Calculated properties

* ferroelectric orthorhombic hafnium dioxide, Si-Zr pair (Si_Hf–Zr_Hf), charge -1, spin 1/2, about C1 symmetry, nucleus: Si with 3 O at 1.68 to 1.71 Å, part of the defect and with the most spin: DD-PBE0 on HSE06 geometries (remark: the electron may be partly the host's own) net spin within the atom's Voronoi cell 0.596 electrons